Calculated properties

Formula & Space group & Case & lab value & Theory & Remark & Result \\
\hline
monoclinic Zr3HfN4 & C2/m, #12 & +0.75% uniaxial strain along [100] & - & vdW-DF2 & - & mean density of states in a window of roughly ±0.2 eV centred on EF 0.356 states/eV per atom; strain energy Es 0.598 meV/atom; uniaxial normal stress (compression negative) 2.094 GPa \\
cubic PbCo2Mn & Fm-3m, #225 & -0.75% uniaxial strain along [001] & - & r2SCAN & - & mean density of states in a window of roughly ±0.2 eV centred on EF 0.649 states/eV per atom; avg. Fermi velocity vF 3.946 10⁵ m/s; spin polarization ratio near the Fermi energy -25.12 %; maximum spin magnetic moment on a single atom 3.587 Bohr magnetons; strain energy Es 0.262 meV/atom; uniaxial normal stress (compression negative) -0.890 GPa \\
tetragonal Fe2YSrO5 & P4/mmm, #123 & - & - & HSE06 & - & mean density of states in a window of roughly ±0.2 eV centred on EF 0.041 states/eV per atom; spin polarization ratio near the Fermi energy -100 %; arithmetic mean of the Voigt and Reuss shear moduli 73.06 GPa; modulus of elasticity (Hill average) 188.3 GPa; single-crystal elastic constant C11 301.1 GPa; single-crystal elastic constant C12 170.8 GPa \\
GaMo2C MAX phase & P63/mmc, #194 & - & - & HSE06 & - & mean density of states in a window of roughly ±0.2 eV centred on EF 0.427 states/eV per atom \\
cubic Ru6Sc2B & Fm-3m, #225 & - & - & PBEsol & - & mean density of states in a window of roughly ±0.2 eV centred on EF 1.344 states/eV per atom \\
hexagonal CuPtSr2 & P63/mmc, #194 & -3% biaxial strain in the (0001) plane & - & PBEsol & - & mean density of states in a window of roughly ±0.2 eV centred on EF 0.697 states/eV per atom; strain energy Es 19.36 meV/atom; average in-plane stress (tensile positive) -3.528 GPa \\
tetragonal Ga2In3P5 & P4/mmm, #123 & - & - & WC & - & mean density of states in a window of roughly ±0.2 eV centred on EF 0.357 states/eV per atom \\
trigonal Al2Cr3NbC2 & P3m1, #156 & -3% biaxial strain in the (0001) plane & - & r2SCAN & doubtful: the average over energy may be far from the value at the Fermi level itself, and can even change the other way & mean density of states in a window of roughly ±0.2 eV centred on EF 0.630 states/eV per atom \\
Pt3Ni & P4/mmm & -0.8% uniaxial strain along [001] & - & MS-B86bl & - & mean density of states in a window of roughly ±0.2 eV centred on EF 0.962 states/eV per atom; avg. Fermi velocity vF 4.326 10⁵ m/s; spin polarization ratio near the Fermi energy -3.64 %; maximum spin magnetic moment on a single atom 1.021 Bohr magnetons; strain energy Es 0.652 meV/atom; uniaxial normal stress (compression negative) -1.694 GPa \\
orthorhombic GaAlCuY & Cmc21, #36 & - & - & MS-B86bl & - & mean density of states in a window of roughly ±0.2 eV centred on EF 0.418 states/eV per atom \\
TlInSe & C2/m & - & - & LDA & - & mean density of states in a window of roughly ±0.2 eV centred on EF 0.191 states/eV per atom \\
monoclinic GaCoSc2Ge & C2/m, #12 & -4.5% uniaxial strain along [100], other dimensions held & - & PBEsol & - & mean density of states in a window of roughly ±0.2 eV centred on EF 0.660 states/eV per atom; strain energy Es 21.51 meV/atom; uniaxial normal stress (compression negative) -9.660 GPa \\
CsCl-type PdMn & - & - & PdMn (P4/mmm): ordered moment 4.4 μB (for Mn, neutron diffraction) & r2SCAN & not the ground state & mean density of states in a window of roughly ±0.2 eV centred on EF 0.508 states/eV per atom; spin polarization ratio near the Fermi energy -46.30 %; maximum spin magnetic moment on a single atom 4.238 Bohr magnetons; local orbital moment on the most magnetic species 0.000 Bohr magnetons \\
cubic GaNbF3 & Pm-3m, #221 & - & - & vdW-DF3-opt1 & - & mean density of states in a window of roughly ±0.2 eV centred on EF 1.194 states/eV per atom \\
tetragonal AgNi3 & I4/mmm, #139 & - & - & r2SCAN & - & mean density of states in a window of roughly ±0.2 eV centred on EF 1.025 states/eV per atom; spin polarization ratio near the Fermi energy -69.20 %; maximum spin magnetic moment on a single atom 0.660 Bohr magnetons \\
rhombohedral Sn3Au2Pd3 & R-3m, #166 & - & - & PBEsol & doubtful & mean density of states in a window of roughly ±0.2 eV centred on EF 0.389 states/eV per atom \\
LaRhSi2 & Cmcm & - & - & PBEsol & - & mean density of states in a window of roughly ±0.2 eV centred on EF 0.541 states/eV per atom \\
rock-salt InP & Fm-3m & -1% biaxial strain in the (001) plane & - & LDA & - & mean density of states in a window of roughly ±0.2 eV centred on EF 0.542 states/eV per atom; avg. Fermi velocity vF 7.520 10⁵ m/s \\
tetragonal Pb5CoGd & P4/mmm, #123 & -1% biaxial strain in the (001) plane & - & PBEsol & - & mean density of states in a window of roughly ±0.2 eV centred on EF 0.707 states/eV per atom; spin polarization ratio near the Fermi energy -22.79 %; maximum spin magnetic moment on a single atom 6.920 Bohr magnetons; strain energy Es 1.501 meV/atom; average in-plane stress (tensile positive) -0.899 GPa \\
hexagonal NbC & P-6m2, #187 & -0.8% uniaxial strain along [0001] & - & PBEsol+SOC & - & mean density of states in a window of roughly ±0.2 eV centred on EF 0.840 states/eV per atom; avg. Fermi velocity vF 3.541 10⁵ m/s \\
cubic MgLi3 & Fm-3m, #225 & - & - & LDA & - & mean density of states in a window of roughly ±0.2 eV centred on EF 0.528 states/eV per atom; avg. Fermi velocity vF 7.295 10⁵ m/s \\
tetragonal InCd2Sc3 & P4/mmm, #123 & -1.2% biaxial strain in the (100) plane & - & BEEF-vdW & - & mean density of states in a window of roughly ±0.2 eV centred on EF 1.052 states/eV per atom; strain energy Es 0.996 meV/atom; average in-plane stress (tensile positive) -0.553 GPa \\
Hg2Zn2STe3 & Pmmm & - & - & HSE06 & - & mean density of states in a window of roughly ±0.2 eV centred on EF 0.205 states/eV per atom \\
Ni3FePt4 & P4/mmm & - & - & optB88-vdW & - & mean density of states in a window of roughly ±0.2 eV centred on EF 1.404 states/eV per atom; spin polarization ratio near the Fermi energy -37.85 %; maximum spin magnetic moment on a single atom 2.957 Bohr magnetons \\
orthorhombic BiEu2Sb2 & Immm, #71 & +2% uniaxial strain along [010] & - & PBEsol & - & mean density of states in a window of roughly ±0.2 eV centred on EF 2.064 states/eV per atom; spin polarization ratio near the Fermi energy 84.39 %; maximum spin magnetic moment on a single atom 6.514 Bohr magnetons; strain energy Es 2.311 meV/atom; uniaxial normal stress (compression negative) 1.281 GPa \\
orthorhombic GaAg4Y & Cmmm, #65 & - & - & PBEsol & - & mean density of states in a window of roughly ±0.2 eV centred on EF 0.466 states/eV per atom; arithmetic mean of the Voigt and Reuss shear moduli 38.46 GPa; modulus of elasticity (Hill average) 102.5 GPa; ν_VRH 0.332; vL (polycrystal) 4.213 km/s; speed of sound (shear waves, polycrystal) 2.113 km/s \\
MnP-type PdGe & - & - & - & r2SCAN & - & mean density of states in a window of roughly ±0.2 eV centred on EF 0.230 states/eV per atom; arithmetic mean of the Voigt and Reuss shear moduli 52.04 GPa; modulus of elasticity (Hill average) 138.6 GPa; ν_VRH 0.331; vL (polycrystal) 4.733 km/s; speed of sound (shear waves, polycrystal) 2.377 km/s \\
tetragonal RbGeO & I4/mmm, #139 & at 1 GPa & - & HSE06 & - & mean density of states in a window of roughly ±0.2 eV centred on EF 0.138 states/eV per atom \\
1T-PdSe2 & P-3m1, #164 & started as octahedral (1T) & - & r²SCAN+D3(BJ) & - & mean density of states in a window of roughly ±0.2 eV centred on EF 0.382 states/eV per atom; avg. Fermi velocity vF 5.447 10⁵ m/s; energy per atom referenced to the Pnnm structure -38.62 meV/atom \\
rhombohedral Cu2Au3 & R-3m, #166 & - & - & HSE06 & - & mean density of states in a window of roughly ±0.2 eV centred on EF 0.236 states/eV per atom \\
orthorhombic AgNi2La2 & Cmmm, #65 & - & - & r²SCAN-L & - & mean density of states in a window of roughly ±0.2 eV centred on EF 0.779 states/eV per atom \\
Ti2S & P63/mmc & - & - & WC & - & mean density of states in a window of roughly ±0.2 eV centred on EF 0.729 states/eV per atom \\